Simulation summary

| Compound | System | Theory | Remark | Luminescence band width at 0 K for capture of an electron by the defect with charge +3 [eV] |
|---|---|---|---|---|
| baddeleyite-type HfO$_2$ | silver at an interstitial site (Ag$_{i}$), N↑ − N↓ equivalent to 0 μB at q = +3 and 1 μB at q = +2 | DFT-HSE06 | such values missed their lab check | 0.61 |